Simulation summary

* Mg2InSbO6 (R3, #146): r2SCAN effective mass of conduction electrons within the a–b plane 0.34 m_e, me* along c 0.33 m_e
* SrBi2FeO6 (R3, #146): r2SCAN+U shear modulus 29.2 GPa, modulus of elasticity in tension 80.8 GPa, Poisson's ratio 0.38, density 7.45 g/cm3, bulk modulus B 109 GPa, universal anisotropy index A^U 1.2
* FrHBr2 (C2/c, #15): r2SCAN+rVV10 H 1s PDOS per atom integrated over occupied states 0.6, normalized first moment of the occupied H 1s projected density of states about the VBM -4.36 eV, Br 4p PDOS per atom integrated over occupied states 5.5, normalized first moment of the occupied Br 4p projected density of states about the VBM -0.72 eV
* Ba4Sr4Ca5 (I4/m): r2SCAN logarithmic volume derivative of the magnetic moment -0.16, bulk modulus B 12.0 GPa
* Ag7Ga5 (C2/m, #12): r2SCAN ΔHf 0.03 eV atom⁻¹
* GdLuHg2 (P4/mmm): r2SCAN Fermi-level DOS including spin-orbit effects 0.74 per eV per atom
* SrSn2Se3 (P-3m1, #164): r2SCAN+rVV10 ΔHf -1.04 eV atom⁻¹
* Cs2NaRuCl6 (P-3m1): r2SCAN+rVV10 shifted to the HSE06 gap calculated energy difference ΔE (absorption onset minus band gap) 0.03 eV, photon energy at which the direct absorption coefficient reaches 10 μm⁻¹ 4.34 eV, direct-transition absorption coefficient α(589 nm) 0.00 per μm, theoretical maximum power conversion efficiency of a 0.5 μm thick solar cell from direct absorption 8.2 %